Simulation summary

With DFT (PBEsol), we obtain for Pb2ZnSTe2 (space group P-3m1) a bulk modulus K of 55 GPa.

With DFT (PBEsol), we obtain for SnSi₃ (space group No. 156) a bulk modulus K of 74 GPa.

With DFT (PBEsol), we obtain for TaHfC₂ (space group No. 123) a bulk modulus K of 297 GPa.

With DFT (PBEsol), we obtain for Zr₃InN₄ (space group No. 221) a bulk modulus K of 226 GPa.

With PET-OMAD-S (machine-learned potential), we obtain for GaYN₂ (space group No. 115) a bulk modulus K of 136 GPa.

With DFT (r2SCAN), we obtain for ZrTi2HfN4 (space group P4mm) a bulk modulus K of 264 GPa.

Calculations on LiAgGe (space group No. 194) with DFT (PBEsol) yield a bulk modulus K of 69 GPa.

With DFT (PBEsol), we obtain for rock-salt NaF (space group Fm-3m) (at 4.5 GPa) a bulk modulus K of 70 GPa. In experiments on NaF (rocksalt, Fm-3m) at ambient pressure, the bulk modulus is 46.5 GPa (293 K).